Computed values

PET-MAD-S 1.6 (machine-learned potential) gives ScPt2Zn3 (space group P6/mmm, #191) a modulus of rigidity (Hill average) of 49.74 GPa, a Young's modulus E in the Hill approximation of 132.6 GPa, an elastic constant C11 of 174.1 GPa, an elastic constant C12 of 95.91 GPa, an elastic constant C13 of 100.8 GPa and an elastic constant C33 of 277.2 GPa.
AM05 predicts that BeMgCd2Se4 (space group P-42m) has a hole eff. mass (directional harmonic avg.) of 0.355 m_e.
PET-OMAD-S (machine-learned potential) gives PdPtSi (space group F-43m) a modulus of rigidity (Hill average) of 40.63 GPa, a Young's modulus E in the Hill approximation of 114.0 GPa, an elastic constant C11 of 242.6 GPa, an elastic constant C12 of 173.3 GPa, an elastic constant C44 of 45.21 GPa and an isotropic Poisson ratio (VRH) of 0.403.
r2SCAN gives Hf3TiC2Si2 (space group P3m1) a N(E) within ~0.2 eV of EF of 0.330 states/eV per atom.
HSE06 gives La2NbAsO8 (space group I-4m2, #119) ((100) biaxial strain, ε = +1%) a computed Eg^dir of 6.010 eV.
r2SCAN predicts that AlHfIr2 (space group Fm-3m) has a volume per atom of 15.6 A^3/atom.
HISS+SOC gives Ti3C2Ge (space group P63/mmc, #194) ((0001) biaxial strain, ε = -0.8%) a N(E) within ~0.4 eV of EF of 0.249 states/eV per atom.
LDA predicts that Ag2Al2SO3 (space group Pc, #7) has a formation energy per atom of -1.78 eV per atom.
SOGGA gives SnSiC (space group P-3m1, #164) a N(E) within ~0.2 eV of EF of 0.136 states/eV per atom.
r2SCAN predicts that ordered Ba0.5Ca0.5CuAg (space group P-3m1, #164) has a formation energy per atom of -0.14 eV per atom.
HSE06 gives Zr2Ti2PbSb (space group I4mm) a compression modulus of 120 GPa.
PET-OMat-S (machine-learned potential) predicts that bismuth dioxide (space group C2/c, #15) has a minimum optical phonon frequency ω_min at the Γ point (imaginary modes negative) of 50.40 cm-1.
LDA (VWN) predicts that ScCoPdIn (space group F-43m, #216) has a N(E) within ~0.2 eV of EF of 0.742 states/eV per atom, a mean magnitude of the group velocity on the Fermi surface of 3.743 10⁵ m/s, a near-EF spin polarization of -7.79 % and a maximum spin magnetic moment on a single atom of 0.526 μB.
PET-MAD-S 1.6 (machine-learned potential) predicts that HfMo5 (space group P4/mmm, #123) has a formation energy per atom of -0.06 eV per atom.
HSE06 predicts that HfCuSn (space group P63mc, #186) (uniaxial strain ∥ [1-100]: +2%) has a volume per atom of 18.6 A^3/atom.
r2SCAN gives cubic perovskite cesium magnesium chloride (space group Pm-3m, #221) a volume per atom of 26.2 A^3/atom.
HSE06 predicts that Ti3WPd2 (space group Cmmm, #65) (P = 1.5 GPa) has a volume per atom of 15.4 A^3/atom.
EAM (force field) predicts that Au5Ag (space group Cmmm, #65) (uniaxially strained by +1% along [010], zero transverse strain) has an E_strained − E_unstrained of 0.922 meV atom⁻¹ and a uniaxial stress σ (positive in tension) of 1.725 GPa.
PBEsol gives Si3N2O3 (space group Cmcm, #63) a compression modulus of 235 GPa.
PET-MAD-S 1.6+D3(BJ) (machine-learned potential) predicts that Sr2H2BrI (space group P4mm) has a modulus of rigidity (Hill average) of 20.13 GPa, a Young's modulus E in the Hill approximation of 49.42 GPa, an elastic constant C11 of 69.95 GPa, an elastic constant C12 of 17.09 GPa, an elastic constant C13 of 21.73 GPa and an elastic constant C33 of 30.61 GPa.
PET-MAD-S 1.6 (machine-learned potential) predicts that LiAg3I4 (space group I-42m, #121) has a formation energy per atom of -0.69 eV per atom.
SevenNet-0 (machine-learned potential) predicts that ordered Ta0.5Nb0.5Ru2Ni (space group I4/mmm, #139) has a volume per atom of 14.1 A^3/atom.
HISS predicts that CsAuH3 (space group I4/mmm, #139) has a computed energy band gap of 3.97 eV.
HSE06 predicts that LiAgCdSiSe3Te (space group P1, #1) has a computed Eg^dir of 1.945 eV.
optB86b-vdW gives AgCu2I4 (space group P-42m, #111) ((001) biaxial strain, ε = +2.4%) a computed energy band gap of 0.00 eV.
r2SCAN+rVV10 gives MgMn2Se2Te (space group Imm2, #44) (remark: not the ground state) a magnetic moment per atom of 1.67 μB per atom.
r2SCAN+D3(BJ) gives α-zirconium nitride chloride (space group Pmmn, #59) a minimum optical phonon frequency ω_min at the Γ point (imaginary modes negative) of 83.80 cm-1, a lattice thermal conductivity (κxx + κyy + κzz)/3 at 300 K of 12.20 W m-1 K-1 and a mean κ_lat of the monoisotopic crystal at T = 300 K of 12.54 W m-1 K-1.
AM05 predicts that ordered Pd3AuMg1.5Cd0.5 (space group I4mm, #107) (in the Pd6Au2Zn3Cd lattice) has a N(E) within ~0.4 eV of EF of 0.244 states/eV per atom.
r2SCAN gives ScYO4 (space group Cm, #8) an effective mass of electrons of 1.70 m_e.
PET-MAD-S 1.6 (machine-learned potential) predicts that NaLiZrSe3 (space group C2/m, #12) ((001) biaxial strain, ε = -0.8%) has a minimum optical phonon frequency ω_min at the Γ point (imaginary modes negative) of 57.75 cm-1.
PET-OMat-S (machine-learned potential) gives Cd5S4Se (space group Cm) a formation energy per atom of -0.64 eV per atom.
r2SCAN+D3(BJ)-ATM gives ordered MgS0.25Se0.75 (space group I-42m, #121) a mean clamped-ion dielectric constant of 4.131, a directionally averaged long-wavelength refractive index of 2.032 and a ne − no of 0.001.